First-principles data

| Crystal | System | Method | Remark | Surface segregation energy of the solute at the Ru fracture surface relative to a substitutional site in bulk Cu (negative = favorable) [eV] |
|---|---|---|---|---|
| Sc at the coincidence-site interface formed by joining Cu(111) to Ru(0001) | areal solute density 1/0.72 nm⁻², commensurate 13:12 surface cells, θ = 16.1°, ε(Ru) = -2.7%, -2.7% | r2SCAN | not checked against measurements; an idealized interface, with no sites tried inside the Ru; the conductor would break within itself first | -1.07 |